## Sc2Ni2BiSb (space group R3m)
LAK results
remark: doubtful: it includes the strain energy of another functional's geometry
heat of formation: -0.67 eV/atom

## TaW2 (space group P63/mmc)
vdW-DF-cx results
heat of formation: 0.10 eV/atom

## triclinic InGa2Al3Sb4P2 (space group P1)
PET-OMAD-S+D3(BJ) (machine-learned potential) results
heat of formation: -0.12 eV/atom

## rhombohedral HfZn3Ga3 (space group R-3m)
SevenNet-0 (machine-learned potential) results
heat of formation: -0.16 eV/atom

## orthorhombic LaPdSiGe (space group Amm2)
optB88-vdW results
remark: doubtful: it includes the strain energy of another functional's geometry
heat of formation: -0.82 eV/atom

## tetragonal TaCu5 (space group P4/mmm)
DFT-PBEsol results
heat of formation: 0.06 eV/atom

## orthorhombic Ga3AlBAs5 (space group Imm2)
OFR2 results
remark: doubtful: it includes the strain energy of another functional's geometry
heat of formation: -0.25 eV/atom

## orthorhombic Mo2NbVSe8 (space group Pmm2)
MACE-MPA-0 (machine-learned potential) results
remark: doubtful: it includes the strain energy of another functional's geometry
heat of formation: -0.70 eV/atom